Calculated properties

crystal  space group  method  result
Y2ZnGe3  Pnma  DFT (r2SCAN)  average Y Bader charge 1.65 e; average Zn Bader charge 0.04 e; average Ge Bader charge -1.11 e
C13H16O3  P21  r2SCAN+rVV10  average C Bader charge 0.23 e; average H Bader charge 0.04 e; average O Bader charge -1.18 e
Sc3Mg3Pt2Au  P-62m, #189  DFT (r2SCAN)  average Sc Bader charge 1.59 e; average Mg Bader charge 1.49 e; average Pt Bader charge -3.00 e; average Au Bader charge -3.22 e
YbTcSi2O7  C2  DFT (r2SCAN)  average Yb Bader charge 1.98 e; average Tc Bader charge 2.01 e; average Si Bader charge 3.32 e; average O Bader charge -1.52 e
Sc4SiSb  P21/m  DFT (r2SCAN)  average Sc Bader charge 1.19 e; average Si Bader charge -2.40 e; average Sb Bader charge -2.08 e
NaCr(SeO4)2  C2/m  DFT (r2SCAN)  average Na Bader charge 0.91 e; average Cr Bader charge 1.96 e; average Se Bader charge 2.99 e; average O Bader charge -1.11 e
Ti5CoGa4  P4/mmm, #123  DFT (r2SCAN)  average Ti Bader charge 1.03 e; average Co Bader charge -1.30 e; average Ga Bader charge -0.97 e
Rb3TlPu2Te6  C2/m, #12  r2SCAN+rVV10  average Rb Bader charge 0.78 e; average Tl Bader charge 0.44 e; average Pu Bader charge 1.64 e; average Te Bader charge -1.01 e
ScCo8  I4/mmm, #139  DFT (r2SCAN)  average Sc Bader charge 1.46 e; average Co Bader charge -0.18 e
Sc2ZrPd4Ge4  Immm, #71  DFT (r2SCAN)  average Sc Bader charge 1.61 e; average Zr Bader charge 1.59 e; average Pd Bader charge -0.71 e; average Ge Bader charge -0.49 e
Ag4SbTe4  C2/m, #12  r2SCAN+rVV10  average Ag Bader charge 0.17 e; average Sb Bader charge 0.61 e; average Te Bader charge -0.33 e
AuBi2  Fm-3m  r2SCAN+rVV10  average Au Bader charge -0.72 e; average Bi Bader charge 0.36 e
ScTiNiSi2  C2/m, #12  DFT (r2SCAN)  average Sc Bader charge 1.55 e; average Ti Bader charge 1.28 e; average Ni Bader charge -0.96 e; average Si Bader charge -0.93 e
WPd12In3  P4/mmm, #123  DFT (r2SCAN)  average W Bader charge 1.17 e; average Pd Bader charge -0.30 e; average In Bader charge 0.82 e
SrAgBiTe3  P21/m, #11  r2SCAN+rVV10  average Ag Bader charge 0.04 e; average Sr Bader charge 1.48 e; average Bi Bader charge 0.90 e; average Te Bader charge -0.81 e
CeMo2SbO9  C2/c, #15  r2SCAN+U  average Ce Bader charge 2.32 e; average Mo Bader charge 2.78 e; average Sb Bader charge 2.02 e; average O Bader charge -1.10 e
Rb3NaBe2F8  P-3m1, #164  DFT (r2SCAN)  average Rb Bader charge 0.91 e; average Na Bader charge 0.91 e; average Be Bader charge 1.78 e; average F Bader charge -0.90 e
PrMnSi2  Cmcm, #63  DFT (r2SCAN)  average Pr Bader charge 1.45 e; average Mn Bader charge 0.31 e; average Si Bader charge -0.88 e
Tl2GdP2S7  C2/m  r2SCAN+rVV10  average Tl Bader charge 0.70 e; average Gd Bader charge 1.96 e; average P Bader charge 1.52 e; average S Bader charge -0.91 e
TlAgAcBr5  C2/c, #15  r2SCAN+rVV10  average Tl Bader charge 0.71 e; average Ag Bader charge 0.50 e; average Ac Bader charge 2.17 e; average Br Bader charge -0.68 e
EuPdAt4O12  C2, #5  DFT (r2SCAN)  average Eu Bader charge 1.88 e; average Pd Bader charge 0.96 e; average At Bader charge 2.68 e; average O Bader charge -1.13 e
Sc4ZnGeC2  P-6m2, #187  DFT (r2SCAN)  average Sc Bader charge 1.65 e; average Zn Bader charge -0.96 e; average Ge Bader charge -1.20 e; average C Bader charge -2.21 e
CrSnO4  C2/m  r2SCAN+U  average Cr Bader charge 2.12 e; average Sn Bader charge 2.62 e; average O Bader charge -1.18 e
La2MgZn6  P-3m1, #164  DFT (r2SCAN)  average La Bader charge 1.28 e; average Mg Bader charge 1.35 e; average Zn Bader charge -0.65 e